First-principles data

Those unreacted O-H bonds that were held in place (4 per cell) around the step Hf-O-H* + InMe3 → Hf-O-InMe2* + CH4 (earlier: HfCl4 binds at O-H and loses Cl as HCl, then H2O replaces the grafted group's Cl with OH, releasing HCl (three times)) on Q³ α-cristobalite SiO2(101) surface (4.9 SiOH nm⁻²) (1.6 nm² cell) was studied in finite-field PBEsol (remark: not checked against measurements; noisy force constants; the product may have lower forms; each bond is taken as a local mode), where its total IR intensity of their stretching modes after the reaction step (electric field normal to the surface) equals 31 km/mol.